Computed values

When a Ga atom (bonded to 4 O; 3.98 Å from the defect) at an O vacancy (charge 0; the missing O was bonded to 3 In and 1 Ga; nearest metals Ga at 1.8 Å, In at 2.0 Å, In at 2.3 Å, In at 2.6 Å and Ga at 3.6 Å) in InGaZnO₄ in the amorphous state is calculated with LAK on r2SCAN geometries (remark: such values missed their lab check; a learned potential made the glass; it may ionize in a larger cell), the ⁷¹Ga C_Q is 15.0 MHz.